Simulation summary

| Formula | Space group | Case | Functional | Remark | Result |
|---|---|---|---|---|---|
| orthorhombic HfZr₂TiN₂ | Amm2, no. 38 | C_N center (next to 2 Hf, 2 Ti and 2 Zr), 1 out of 8 | MS1 | - | DOS within ~0.4 eV of E_F 0.498 states/eV per atom |
| orthorhombic VPd₂Ag | Cmmm, no. 65 | - | DFT-LDA | - | DOS within ~0.4 eV of E_F 0.887 states/eV per atom |
| monoclinic Ca₂Pd₃Sb₂ | C2/m, no. 12 | neutral v_Pd center (6-fold site), 28-atom simulation cell | r2SCAN meta-GGA | - | DOS within ~0.4 eV of E_F 0.407 states/eV per atom |
| cubic Nb₃Sn | - | Si_Sn center, 1 out of 8 | DFT-LDA | - | DOS within ~0.4 eV of E_F 1.132 states/eV per atom |
| rhombohedral V₅Al₂C₃ | R3̄m, no. 166 | neutral Cᵢ center, 40-atom simulation cell | DFT (PBEsol) | - | DOS within ~0.4 eV of E_F 0.530 states/eV per atom |
| monoclinic ordered Pt₂Al₂.₅In₀.₅ | Cm, no. 8 | - | DFT (PBEsol) | - | DOS within ~0.4 eV of E_F 0.195 states/eV per atom; energy relative to the composition-weighted average of Pt₂In₃ and Pt₂Al₃ in their P3̄m1 forms 21.71 meV/atom |
| monoclinic Cu₅NiAl₆ | P2/m, no. 10 | - | DFT (PBEsol) | doubtful | DOS within ~0.4 eV of E_F 0.240 states/eV per atom |
| rhombohedral Sn₃Ge₁₁ | R3m, no. 160 | In_Sn center (site 2 of 3), 1 out of 9 | BEEF-vdW | - | DOS within ~0.4 eV of E_F 0.108 states/eV per atom |
| hexagonal Mn₃Sn | P6₃/mmc, no. 194 | Lu_Mn center, 1 out of 18 | DFT-LDA | - | DOS within ~0.4 eV of E_F 1.328 states/eV per atom; spin polarization ratio near the Fermi energy 30.53 %; net spin magnetic moment per cell 26.51 Bohr magnetons; max. atomic spin moment m_s 1.852 Bohr magnetons |
| tetragonal Hf₂TiGe₂ | P4/mbm, no. 127 | - | optB88-vdW | - | DOS within ~0.4 eV of E_F 0.802 states/eV per atom |
| orthorhombic VCr₂AlB₄ | Pmmm, no. 47 | W_V center, 1 out of 4 | DFT (PBEsol) | - | DOS within ~0.4 eV of E_F 0.378 states/eV per atom |
| monoclinic La₂ScZrAs₄ | P2/m, no. 10 | neutral v_La center (site 2 of 2), 32-atom simulation cell | r2SCAN meta-GGA | - | DOS within ~0.4 eV of E_F 0.177 states/eV per atom |